Computed values

At the r2SCAN meta-GGA level, Cu3Ir (R-3m, #166) shows a shear modulus of 86 GPa and a Young's modulus of 227 GPa. At the r2SCAN meta-GGA level, ZrNbB2 (Amm2) shows a shear modulus of 173 GPa and a Young's modulus of 410 GPa. According to r2SCAN meta-GGA, Ga2Li3Mg (C2/m, #12) has a shear modulus of 16 GPa and a Young's modulus of 42 GPa. At the r2SCAN meta-GGA level, CdGa5O8 (F-43m, #216) shows a shear modulus of 53 GPa and a Young's modulus of 145 GPa. According to r2SCAN meta-GGA, GeHNd (Cmcm, #63) has a shear modulus of 49 GPa and a Young's modulus of 122 GPa. According to r2SCAN meta-GGA, Pd2SeS (P-4m2) has a shear modulus of 17 GPa and a Young's modulus of 48 GPa. According to r2SCAN meta-GGA, LiNd6O4(BO3)3F2 (C2/c) has a shear modulus of 60 GPa and a Young's modulus of 157 GPa. According to r2SCAN meta-GGA, Y4GeS3 (R-3m) has a shear modulus of 53 GPa and a Young's modulus of 131 GPa. According to r²SCAN+rVV10, BiCdNa (Pnma, #62) has a shear modulus of 13 GPa and a Young's modulus of 34 GPa. At the r2SCAN meta-GGA level, CuHgSe2 (I-42d, #122) shows a shear modulus of 14 GPa and a Young's modulus of 38 GPa. According to r2SCAN meta-GGA, NiRe (P4/mmm, #123) has a shear modulus of 117 GPa and a Young's modulus of 312 GPa. At the r2SCAN meta-GGA level, Zr4RhAg (P4/mmm) shows a shear modulus of 47 GPa and a Young's modulus of 125 GPa. At the r²SCAN+rVV10 level, Sc4Sb3Te (Cmmm) shows a shear modulus of 44 GPa and a Young's modulus of 110 GPa. At the r2SCAN meta-GGA level, Fe10ScSi2 (C2/m, #12) shows a shear modulus of 78 GPa and a Young's modulus of 199 GPa. According to r²SCAN+rVV10, Cd4CsP3 (P4/mmm, #123) has a shear modulus of 20 GPa and a Young's modulus of 51 GPa. At the r2SCAN meta-GGA level, CuInTeS (I212121) shows a shear modulus of 23 GPa and a Young's modulus of 62 GPa. According to r2SCAN meta-GGA, LaMg3Rh (P21/m, #11) has a shear modulus of 20 GPa and a Young's modulus of 52 GPa. At the r2SCAN meta-GGA level, CdMg4Se5 (Cmc21, #36) shows a shear modulus of 17 GPa and a Young's modulus of 45 GPa. According to r2SCAN meta-GGA, Fe3Ga2Mn3 (P-6m2, #187) has a shear modulus of 36 GPa and a Young's modulus of 95 GPa. According to r²SCAN+rVV10, Ca3Ti2O7 (Cmc21) has a shear modulus of 81 GPa and a Young's modulus of 209 GPa. According to r²SCAN+rVV10, Ca3SnSe4 (P4/mmm) has a shear modulus of 34 GPa and a Young's modulus of 83 GPa. At the r2SCAN meta-GGA level, Hf2Sb3Zn (P-4m2, #115) shows a shear modulus of 55 GPa and a Young's modulus of 138 GPa. According to r2SCAN meta-GGA, Mg3GaN (Pm-3m) has a shear modulus of 59 GPa and a Young's modulus of 143 GPa. At the r2SCAN meta-GGA level, Rh4SbSn (Pmn21, #31) shows a shear modulus of 57 GPa and a Young's modulus of 155 GPa. At the r2SCAN meta-GGA level, CaIn4Rh (Pmma, #51) shows a shear modulus of 38 GPa and a Young's modulus of 97 GPa. According to r2SCAN meta-GGA, CoTiZr (Imma, #74) has a shear modulus of 69 GPa and a Young's modulus of 174 GPa. According to r2SCAN meta-GGA, AsHfSi (P4/nmm, #129) has a shear modulus of 85 GPa and a Young's modulus of 210 GPa. According to r²SCAN+rVV10, CaSe4Y3 (Cmmm, #65) has a shear modulus of 43 GPa and a Young's modulus of 110 GPa. At the r2SCAN meta-GGA level, AsInMg2N4 (Pmn21, #31) shows a shear modulus of 74 GPa and a Young's modulus of 190 GPa. According to r2SCAN meta-GGA, C3Hf2Ta2 (C2/m, #12) has a shear modulus of 157 GPa and a Young's modulus of 384 GPa. According to r2SCAN meta-GGA, GaMg4Na (Pmma, #51) has a shear modulus of 19 GPa and a Young's modulus of 48 GPa. At the r2SCAN meta-GGA level, Ge3Si13 (P1, #1) shows a shear modulus of 66.7 GPa and a Young's modulus of 161 GPa.